Computed values

According to TASK, interstitial O near the interface of SiO2 on the polar faces of 4H-SiC (7.2 Å into the 4H-SiC from interface 1, the Si face, (0001), of 4H-SiC against SiO2, bonded to 1 C + 2 Si at charge +2, bonded to 4 Si at charge -2) (remark: one site in one model; the same calculation in HSE06 missed its lab check) has an ε(0/-2) − E_VBM, 4H-SiC of 2.17 eV.